formula & system & functional & remark & shortest O–Rh bond length between adsorbate and surface [Å] & r(C–H) within the adsorbate [Å] & r(C–O) within the adsorbate [Å] \\
\hline
CH$_{3}$O* on hfac-precovered Rh(211) (1.7 hfac/nm²) & 1.78 nm² cell, hfac: hexafluoroacetylacetonate & rev-vdW-DF2 & the layer has a lower arrangement that the search missed; the search may have missed a lower arrangement of the layer & 2.04 & 1.10 & 1.44 \\